Calculated properties

r2SCAN predicts that YTiB4 in Immm (in the YZrB4 lattice) has an electron-phonon mass enhancement parameter λ of 0.346 and an electronic MFP λe (T = 300 K) of 8.610 nm.
PBEsol predicts that NbTiMo2 in Imm2 (on the lattice of NbWMo2) has an electron-phonon mass enhancement parameter λ of 0.476 and an electronic MFP λe (T = 300 K) of 6.844 nm.
PBEsol predicts that Ta2HfMoP4 in Pmm2 (remark: doubtful) has an electron-phonon mass enhancement parameter λ of 0.101 and an electronic MFP λe (T = 300 K) of 20.32 nm.
r2SCAN gives Ta3CuAl2 in P2/m an electron-phonon mass enhancement parameter λ of 0.524 and an electronic MFP λe (T = 300 K) of 6.093 nm.
r2SCAN gives CaLi2 in Fd-3m (in the CaAl2 lattice) an electron-phonon mass enhancement parameter λ of 0.456 and an electronic MFP λe (T = 300 K) of 4.850 nm.
PBEsol predicts that La2AlSi2 in Immm (in the La2InSi2 lattice) has an electron-phonon mass enhancement parameter λ of 0.929 and an electronic MFP λe (T = 300 K) of 3.158 nm.
PBEsol predicts that L12 ZrPt3 has an electron-phonon mass enhancement parameter λ of 0.061 and an electronic MFP λe (T = 300 K) of 99.81 nm.
PBEsol predicts that L12 titanium trialuminide has an electron-phonon mass enhancement parameter λ of 0.331 and an electronic MFP λe (T = 300 K) of 9.052 nm.
r2SCAN gives La2Ag3In in Cm an electron-phonon mass enhancement parameter λ of 0.501 and an electronic MFP λe (T = 300 K) of 3.692 nm.
r2SCAN gives BaZn2SiGe in Imm2 an electron-phonon mass enhancement parameter λ of 0.475 and an electronic MFP λe (T = 300 K) of 6.707 nm.
PBEsol gives PdZn in P213 an electron-phonon mass enhancement parameter λ of 0.369 and an electronic MFP λe (T = 300 K) of 8.243 nm.
r2SCAN gives Ti2Mo in C2/m an electron-phonon mass enhancement parameter λ of 1.294 and an electronic MFP λe (T = 300 K) of 1.591 nm.
r2SCAN predicts that Cu2Ag in Cmcm has an electron-phonon mass enhancement parameter λ of 0.201 and an electronic MFP λe (T = 300 K) of 27.82 nm.
r2SCAN gives Au2Cu2In in C2/m an electron-phonon mass enhancement parameter λ of 0.440 and an electronic MFP λe (T = 300 K) of 11.74 nm.
PBEsol predicts that LuSi in Cmcm has an electron-phonon mass enhancement parameter λ of 0.255 and an electronic MFP λe (T = 300 K) of 9.173 nm.
r2SCAN gives SrCaCu2 in Amm2 an electron-phonon mass enhancement parameter λ of 0.234 and an electronic MFP λe (T = 300 K) of 12.45 nm.
r2SCAN predicts that LaNi3ZnAl in P2/m has an electron-phonon mass enhancement parameter λ of 0.377 and an electronic MFP λe (T = 300 K) of 5.253 nm.
PBEsol gives vanadium monoselenide in Pnma an electron-phonon mass enhancement parameter λ of 0.391 and an electronic MFP λe (T = 300 K) of 3.123 nm.
PBEsol predicts that RhGa in Pm-3m (on the lattice of CoGa) has an electron-phonon mass enhancement parameter λ of 0.169 and an electronic MFP λe (T = 300 K) of 29.19 nm.
PBEsol predicts that ordered V3Ge0.5Si0.5 in Pm-3 (remark: doubtful) has an electron-phonon mass enhancement parameter λ of 1.561 and an electronic MFP λe (T = 300 K) of 0.730 nm.
r2SCAN gives LaRuC2 in Amm2 an electron-phonon mass enhancement parameter λ of 0.896 and an electronic MFP λe (T = 300 K) of 3.564 nm.
r2SCAN gives Ca2AuZn3 in Cm an electron-phonon mass enhancement parameter λ of 0.447 and an electronic MFP λe (T = 300 K) of 5.680 nm.
r2SCAN gives Y2PdNiAl4 in Amm2 an electron-phonon mass enhancement parameter λ of 0.284 and an electronic MFP λe (T = 300 K) of 8.315 nm.
r2SCAN predicts that Zr2AlSi2 in Immm has an electron-phonon mass enhancement parameter λ of 0.377 and an electronic MFP λe (T = 300 K) of 7.593 nm.
r2SCAN predicts that Ti3TaAl4 in C2 has an electron-phonon mass enhancement parameter λ of 0.647 and an electronic MFP λe (T = 300 K) of 2.151 nm.
r2SCAN predicts that ordered Ti1.5Hf0.5CN in Cmmm has an electron-phonon mass enhancement parameter λ of 0.579 and an electronic MFP λe (T = 300 K) of 5.615 nm.
r2SCAN gives Mg2YAg in F-43m an electron-phonon mass enhancement parameter λ of 0.279 and an electronic MFP λe (T = 300 K) of 8.700 nm.
r2SCAN predicts that YHfAg4 in Cmmm has an electron-phonon mass enhancement parameter λ of 0.149 and an electronic MFP λe (T = 300 K) of 15.71 nm.
r2SCAN predicts that Ca2Al3 in Immm has an electron-phonon mass enhancement parameter λ of 0.455 and an electronic MFP λe (T = 300 K) of 7.784 nm.
PBEsol predicts that W3P in Pm-3n (remark: doubtful) has an electron-phonon mass enhancement parameter λ of 1.986 and an electronic MFP λe (T = 300 K) of 1.602 nm.
PBEsol gives Ta3Al in Cmcm an electron-phonon mass enhancement parameter λ of 0.315 and an electronic MFP λe (T = 300 K) of 5.582 nm.
r2SCAN gives RuCoAl2 in Cmmm an electron-phonon mass enhancement parameter λ of 0.173 and an electronic MFP λe (T = 300 K) of 21.91 nm.